Q: What does Meep, on r2SCAN with the gap of HSE06 give for trigonal ordered Mg0.5Zn0.5O (P3m1)?
A: The flat-lens zone efficiency η under 633 nm illumination is 16.4 %.

Q: What does Meep, on r2SCAN with the gap of HSE06 give for monoclinic Nb4Ag2O11 (Cc)?
A: The flat-lens zone efficiency η under 633 nm illumination is 52.4 %.

Task: estimate the Meep, on r2SCAN+rVV10 with the gap of G0W0@r2SCAN result for Sr4Cu2O7 (P21/c) (gap: G0W0, wavelength: 633, pitch: 285, height: 316).
Answer: flat-lens zone efficiency η under 633 nm illumination 81.8 %

Task: estimate the Meep, on r2SCAN+rVV10 with the gap of HSE06 result for trigonal Tl4As2O7 (P-3m1).
Answer: flat-lens zone efficiency η under 633 nm illumination 40.5 %

Q: What does Meep, on r2SCAN with the gap of HSE06 give for orthorhombic Ti2PbCaO6 (Amm2)?
A: The flat-lens zone efficiency η under 633 nm illumination is 42.3 %.

Task: estimate the Meep, on r2SCAN+rVV10 with the gap of HSE06 result for orthorhombic TiBi2O5 (Cmc21).
Answer: flat-lens zone efficiency η under 633 nm illumination 44.9 %

Q: What does Meep, on r2SCAN+rVV10 with the gap of HSE06 give for orthorhombic WTaAgO6 (Ima2)?
A: The flat-lens zone efficiency η under 633 nm illumination is 33.9 %.

Q: What does Meep, on r2SCAN+rVV10 with the gap of HSE06 give for Pb4La2O7 (P-1)?
A: The flat-lens zone efficiency η under 633 nm illumination is 48.4 %.

Q: What does Meep, on r2SCAN with the gap of HSE06 give for hexagonal barium titanate?
A: The flat-lens zone efficiency η under 633 nm illumination is 43.7 %.

Task: estimate the Meep, on r2SCAN with the gap of HSE06 result for monoclinic indium niobate.
Answer: flat-lens zone efficiency η under 633 nm illumination 36 %

Q: What does Meep, on r2SCAN with the gap of HSE06 give for Pb2ZrTiO6 (P4mm)?
A: The flat-lens zone efficiency η under 633 nm illumination is 53.9 %.

Q: What does Meep, on r2SCAN+rVV10 with the gap of HSE06 give for CdAlSbSe (Pmn21)?
A: The flat-lens zone efficiency η under 633 nm illumination is 48 %.

Task: estimate the Meep, on r2SCAN with the gap of HSE06 result for CaTi2SnO6 (Pmn21).
Answer: flat-lens zone efficiency η under 633 nm illumination 60.7 %

Task: estimate the Meep, on r2SCAN with the gap of HSE06 result for orthorhombic LaInO3 (Pnma).
Answer: flat-lens zone efficiency η under 633 nm illumination 30 %

Q: What does Meep, on r2SCAN+rVV10 with the gap of HSE06 give for Mg4TeSe2S (P-4m2)?
A: The flat-lens zone efficiency η under 633 nm illumination is 38.3 %.

Q: What does an index that was given by hand give for perrierite-type Ti5Sr4Si4O22 (C2/m) (gap: HSE06, wavelength: 633, pitch: 285, height: 316) (remark: with an index that was given by hand)?
A: The flat-lens zone efficiency η under 633 nm illumination is 28 %, the film RI at 633 nm is 2.05 and the extinction coefficient k of the film at 633 nm is 0.00.

Task: estimate the an index that was given by hand result for BiGeTe3 (P-31m) (gap: HSE06, wavelength: 633, pitch: 285, height: 316) (remark: with an index that was given by hand).
Answer: flat-lens zone efficiency η under 633 nm illumination 10.2 %, film RI at 633 nm 4.20 and extinction coefficient k of the film at 633 nm 1.08

Q: What does Meep, on r2SCAN with the gap of HSE06 give for rhombohedral TiMoP3O12 (R3c)?
A: The flat-lens zone efficiency η under 633 nm illumination is 12.5 %.

Task: estimate the Meep, on r2SCAN+rVV10 with the gap of HSE06 result for double perovskite TaInCa2O6.
Answer: flat-lens zone efficiency η under 633 nm illumination 26.1 %

Q: What does Meep, on r2SCAN with the gap of HSE06 give for trigonal InBiTeO6 (P312)?
A: The flat-lens zone efficiency η under 633 nm illumination is 36.8 %.

Q: What does Meep, on r2SCAN with the gap of HSE06 give for tetragonal ordered Mg0.4Cd0.2Zn0.4Te (I-4m2)?
A: The flat-lens zone efficiency η under 633 nm illumination is 70.2 %.

Task: estimate the Meep, on r2SCAN with the gap of HSE06 result for rock-salt ZnS (Fm-3m).
Answer: flat-lens zone efficiency η under 633 nm illumination 77.9 %

Task: estimate the Meep, on r2SCAN with the gap of HSE06 result for TiGeO4 (Cmmm).
Answer: flat-lens zone efficiency η under 633 nm illumination 41.1 %